rev-vdW-DF2 run on α-cristobalite SiO2(101) with 4.9 single silanols per nm², band of the C-C stretch of CH bonded to two C and Hf (the lower in wavenumber of 2 such; 2 modes per cell) at the reacting site after the step O-H* + HfCp2Me2 → O-Hf(C5H5)2Me* + CH4, 1.6 nm² cell (remark: the product may have lower forms) finished: d_avg of the bonds involved in the stretching mode = 1.420 Å